DFT results

We ran r2SCAN+rVV10 on Sr2P2S6·10H2O (P-1) and found that its stiffness coefficient c45 is 0.1 GPa, its stiffness coefficient c46 is -0.5 GPa and its stiffness coefficient c56 is -1.3 GPa.
We ran r²SCAN on La3RhPdPtSn3 (P-6) and found that its stiffness coefficient c11 is 147 GPa, its stiffness coefficient c12 is 56.4 GPa, its stiffness coefficient c13 is 76.3 GPa, its stiffness coefficient c33 is 160 GPa and its stiffness coefficient c44 is 49.5 GPa.
We ran r²SCAN on MoPt8 (I4/mmm) and found that its stiffness coefficient c11 is 383 GPa, its stiffness coefficient c12 is 204 GPa, its stiffness coefficient c13 is 237 GPa, its stiffness coefficient c33 is 369 GPa, its stiffness coefficient c44 is 108 GPa and its stiffness coefficient c66 is 68.5 GPa.
We ran r²SCAN on Sc3AuAl3Sn2 (P-62m) and found that its stiffness coefficient c11 is 128 GPa, its stiffness coefficient c12 is 70.5 GPa, its stiffness coefficient c13 is 59.4 GPa, its stiffness coefficient c33 is 161 GPa and its stiffness coefficient c44 is 49.9 GPa.